DFT results

In2SeTe (GaSe structure) bilayer, layers ordered Se-In-In-Te then Te-In-In-Se going up, under AbbA BccB → AbbA CaaC sliding, stacking written from the bottom layer up, anion sites capitalized
functional: rev-vdW-DF2
remark: the same calculation in r2SCAN+rVV10 missed its lab check; sensitive to the choice of valence shells
Frenkel–Kontorova width of a shear-type domain wall: 3.29 nm